Computed values

Task: estimate the GGA-PBEsol result for a kink in the close-packed type-B ledge, whose riser is a triangular microfacet, on the (111) surface of iridium (Fm$\bar{3}$m) (stepped and kinked (17 19 9) surface, not reconstructed, inter-kink distance = 12.2 Å, terrace width = 7.8 Å, at the Ir site coordinated by 10 atoms within 3.25 Å).
Answer: outward relaxation perpendicular to the vicinal surface relative to the bulk-terminated position 0.03 Å, average change from bulk in the lengths of bonds to neighboring atoms 0.1 % and occupied d-band center relative to the Fermi level -3.29 eV

Q: What does r²SCAN give for the (0001) surface of Si (P63/mmc) (hexagonal-diamond structure, 19.0 Å slab, relaxed in the 1×1 cell, cut between atomic planes 2.37 Å apart, for the outermost Si atom) (remark: may depend on the slab's thickness)?
A: The z − z$_{bulk}$ (z along the outward surface normal) is -0.06 Å, the in-plane displacement from the bulk position is 0.00 Å, the net Bader charge is -0.13 e, the d$_{min}$(Si-Si) is 2.322 Å and the magnetic moment on the atom is 0.26 Bohr magnetons.